{"formula": "GaAs (space group F-43m) doped with Zr to 1.4×10²¹ cm⁻³ (6.25% substitution of Ga)", "case": "neutral dopants arranged periodically, fixed undoped r2SCAN cell, without spin-orbit interaction", "xc": "TASK on r2SCAN geometries", "remark": "not checked against measurements", "band centre of the majority-spin Zr d states in the conduction band above the VBM [eV]": 2.73, "minimum energy of the spin-majority Zr d level in the CB, measured from the valence band maximum [eV]": 2.44, "E_top − E_VBM of the majority-spin Zr d resonance in the conduction band [eV]": 3.03, "majority-channel occupation of the conduction-band Zr d level [%]": 0.0, "share on Zr of the majority-spin Zr d level in the conduction band [%]": 35}